Computed values

## copper (Cu) [Fm3̄m, No. 225], Zr_Cu + C_i defect complex, 108-site supercell, 2.10 Å apart, sharing 4 host neighbours, C beside 5 Cu
RPBE on rescaled r2SCAN geometries results
remark: not checked against measurements
E_bind (> 0 attractive, < 0 repulsive): 0.589 eV